InGaNSb (R3m), +0.8% (0001) biaxial strain / PBEsol / electronic density of states near the Fermi level (within about 0.2 eV): 0.226 states/eV per atom / E<sub>strained</sub> − E<sub>unstrained</sub>: 0.903 meV/atom / mean biaxial stress (tension positive): 1.019 GPa
HfNbO4 (No. 115) / r2SCAN / electronic density of states near the Fermi level (within about 0.2 eV): 0.647 states/eV per atom
Fe<sub>4</sub>Co<sub>3</sub>Ni (Cmmm), uniaxial [010] strain of +0.75% / PBEsol / electronic density of states near the Fermi level (within about 0.2 eV): 1.008 states/eV per atom / spin polarisation in the vicinity of the Fermi level: -69.88 % / maximum local spin moment: 2.815 μ_B
ε-Au<sub>3</sub>In / PBEsol / electronic density of states near the Fermi level (within about 0.2 eV): 0.313 states/eV per atom
ordered TiCl<sub>1.5</sub>I<sub>1.5</sub> (Amm2), uniaxial [100] strain of +0.5% / PBE+D3(BJ) (remark: doubtful) / electronic density of states near the Fermi level (within about 0.2 eV): 0.566 states/eV per atom / spin polarisation in the vicinity of the Fermi level: 47.99 %
MnCoAl<sub>2</sub> (P4/mmm), -2.4% (110) biaxial strain / optB88-vdW / electronic density of states near the Fermi level (within about 0.2 eV): 0.625 states/eV per atom / mean magnitude of the group velocity on the Fermi surface: 3.291 10⁵ m/s / spin polarisation in the vicinity of the Fermi level: -57.64 % / maximum local spin moment: 1.463 μ_B
LaBi<sub>2</sub>Pb (P4/mmm) / BLYP / electronic density of states near the Fermi level (within about 0.2 eV): 0.737 states/eV per atom / mean magnitude of the group velocity on the Fermi surface: 5.398 10⁵ m/s
PdNi (R-3m), uniaxial [11-20] strain of -1.5% / PBEsol / electronic density of states near the Fermi level (within about 0.2 eV): 1.677 states/eV per atom / mean magnitude of the group velocity on the Fermi surface: 2.800 10⁵ m/s / spin polarisation in the vicinity of the Fermi level: -78.18 % / maximum local spin moment: 0.851 μ_B